DFT results

Q: What does ωB97X-D3(BJ) give for gaseous HfH3⁺ (singlet, cation of: hafnium trihydride)?
A: The zero-point energy is 0.459 eV.

Task: estimate the ωB97X-D3(BJ) result for gaseous GeMeCl2⁺ (singlet, cation of: dichloro(methyl)germanium).
Answer: zero-point energy 1.081 eV, lowest harmonic wavenumber 27 cm-1 and highest harmonic wavenumber 3199 cm-1

Q: What does ωB97X-D3(BJ) give for gaseous ScF2⁻ (singlet, anion of: scandium difluoride)?
A: The zero-point energy is 0.081 eV.

Task: estimate the ωB97X-D3(BJ) result for gaseous MoMeCl4⁺ (triplet, rearranged, cation of: tetrachloro(methyl)molybdenum).
Answer: zero-point energy 1.192 eV

Task: estimate the ωB97X-D3(BJ) result for gaseous GaBr3(CO)⁺ (doublet, cation of: tribromo(carbonyl)gallium).
Answer: zero-point energy 0.277 eV, lowest harmonic wavenumber 49 cm-1 and highest harmonic wavenumber 2366 cm-1

Q: What does ωB97X-D3(BJ) give for gaseous AlCl2(PH3) (name: dichloro(phosphine)aluminium)?
A: The zero-point energy is 0.825 eV, the lowest harmonic wavenumber is 62 cm-1 and the highest harmonic wavenumber is 2536 cm-1.

Task: estimate the ωB97X-D3(BJ) result for gaseous TaCl5(OH2)⁻ (doublet, anion of: aquapentachlorotantalum).
Answer: zero-point energy 0.853 eV

Task: estimate the ωB97X-D3(BJ) result for gaseous Pt(CO)2(PH3)⁺ (doublet, cation of: dicarbonyl(phosphine)platinum).
Answer: zero-point energy 1.203 eV

Q: What does ωB97X-D3(BJ) give for gaseous WF6(SMe2) (name: (dimethyl sulfide)hexafluorotungsten)?
A: The zero-point energy is 2.566 eV.

Task: estimate the ωB97X-D3(BJ) result for gaseous Mg(OEt) (name: ethoxomagnesium).
Answer: zero-point energy 1.901 eV

Q: What does ωB97X-D3(BJ) give for gaseous SbEtCl2 (name: dichloro(ethyl)antimony)?
A: The zero-point energy is 1.857 eV.

Q: What does ωB97X-D3(BJ) give for gaseous SF6 (name: sulfur hexafluoride)?
A: The zero-point energy is 0.580 eV, the lowest harmonic wavenumber is 342 cm-1 and the highest harmonic wavenumber is 958 cm-1.

Task: estimate the ωB97X-D3(BJ) result for gaseous IrCp(N2)⁻ (doublet, anion of: (cyclopentadienyl)(dinitrogen)iridium).
Answer: zero-point energy 2.459 eV

Task: estimate the ωB97X-D3(BJ) result for gaseous Fe(C4H6)(CO)⁺ (quartet, cation of: (butadiene)(carbonyl)iron).
Answer: zero-point energy 2.588 eV

Task: estimate the ωB97X-D3(BJ) result for gaseous NbF2Cl⁻ (quartet, anion of: chlorodifluoroniobium) (remark: a ground state's spin is unsure).
Answer: zero-point energy 0.107 eV

Q: What does ωB97X-D3(BJ) give for gaseous SnF4(SMe2)⁺ (doublet, in loosely held pieces, cation of: (dimethyl sulfide)tetrafluorotin)?
A: The zero-point energy is 2.286 eV.

Task: estimate the ωB97X-D3(BJ) result for gaseous WCl5(NCO)⁻ (doublet, anion of: pentachloro(isocyanato)tungsten).
Answer: zero-point energy 0.536 eV

Q: What does ωB97X-D3(BJ) give for gaseous ZrCp(OH)2 (name: (cyclopentadienyl)dihydroxozirconium)?
A: The zero-point energy is 2.985 eV.

Q: What does ωB97X-D3(BJ) give for gaseous HfCp2Br2⁻ (doublet, anion of: dibromobis(cyclopentadienyl)hafnium)?
A: The zero-point energy is 4.638 eV.

Q: What does ωB97X-D3(BJ) give for gaseous Zr(NEt2)4⁻ (doublet, anion of: tetrakis(diethylamido)zirconium) (remark: more diffuse functions might bind the anion more; the ion is at best metastable)?
A: The zero-point energy is 15.018 eV.

Task: estimate the ωB97X-D3(BJ) result for gaseous Ta(NtBu)Br2 (name: dibromo(tert-butylimido)tantalum).
Answer: zero-point energy 3.504 eV

Q: What does ωB97X-D3(BJ) give for gaseous SnMe3(NEt2)⁺ (doublet, cation of: (diethylamido)trimethyltin)?
A: The zero-point energy is 6.771 eV.

Q: What does ωB97X-D3(BJ) give for gaseous V(OMe)2⁺ (triplet, cation of: dimethoxovanadium)?
A: The zero-point energy is 2.296 eV.

Task: estimate the ωB97X-D3(BJ) result for gaseous AlMe(NHtBu)⁺ (singlet, cation of: (tert-butylamido)(methyl)aluminium).
Answer: zero-point energy 4.759 eV